| Formula | Space group | Case | Theory | Remark | Result |
|---|---|---|---|---|---|
| PdAl₆Ge₂ | P31m, trigonal | neutral hydrogen interstitial (Hᵢ), 27-atom supercell, elemental reference states | r²SCAN | - | defect formation enthalpy ΔH_f 0.36 eV |
| ZrTi₃Pt₄Si₄ | Pm, monoclinic | vanadium incorporated on the titanium sublattice (site 1 of 3), 1/6 substitution | HSE06 | - | density of electronic states g(E) within roughly 0.4 eV on either side of the Fermi level 0.217 states/eV per atom; electron spin polarization in an energy window around E_F 12.54 %; net μ_spin per cell 0.751 μ_B; highest spin moment of any atom 2.085 μ_B |
| Hf₄S₃Se₃Te₂ | P1, triclinic | neutral vacancy on the sulfur sublattice (VS) (site 3 of 3), 24-atom supercell, elemental reference states | r²SCAN | doubtful: it includes the strain energy of another functional's geometry | defect formation enthalpy ΔH_f 4.59 eV |
| Pt₂Ni₃Al₅(110) surface | P4/mmm, tetragonal | 4.2 Å thick layer | HISS | doubtful: it includes the strain energy of another functional's geometry | E_surf 1.63 J m⁻² |
| Mg₂Cd₃STe₄ | Cm, monoclinic | copper incorporated on the cadmium sublattice (CuCd) (site 1 of 3), 1/9 substitution | r2SCAN+rVV10 | doubtful: the moment doesn't fit the electron count, so bands are partly filled on this k-mesh | net μ_spin per cell 0.502 μ_B; highest spin moment of any atom 0.140 μ_B |
| MgLa2Cu3Zn4 | P-4m2 | neutral Cu-on-Zn antisite (site 3 of 3), 30-atom cell | LDA | doubtful: the cells may differ in a second way, such as a distortion that only some of them made, so their differences needn't come from the stated change | density of electronic states g(E) within roughly 0.4 eV on either side of the Fermi level 0.691 states/eV per atom |
| V₃S₄ | C2/m, monoclinic | - | SOGGA | not the ground state; doubtful: it includes the strain energy of another functional's geometry | E_f -1.08 eV/atom |
| Sc4Ir3 | R-3m | - | mBEEF | - | calculated electronic band gap 0.00 eV |
| Hg6S2Se3Te | P-4m2 | neutral Hg vacancy (site 2 of 3), 24-atom cell, from the pure elements | AM05 | doubtful: it includes the strain energy of another functional's geometry | defect formation enthalpy ΔH_f 0.98 eV |
| CdZn₃S₃Te | P3m1, trigonal | indium incorporated on the cadmium sublattice (InCd) (next to 1 S and 3 Te), 1/6 substitution | r2SCAN+SOC | doubtful: it includes the strain energy of another functional's geometry | energy of substitution 0.99 eV |
| W3Mo2S6Se4 | Cm | - | PET-OMat-S+D3(BJ) (machine-learned potential) | without LO-TO splitting | maximum zone-center phonon frequency (no LO-TO splitting) 430 cm-1 |
| Mg₂MnSe₃ | Cm, monoclinic | neutral vacancy on the manganese sublattice (VMn), calculated in a cell of 30 atoms | DD-r2SCANH | not the ground state | calculated largest eigenvalue gap in the neighborhood of the Fermi level 2.489 eV; net μ_spin per cell 18 μ_B; highest spin moment of any atom 4.495 μ_B |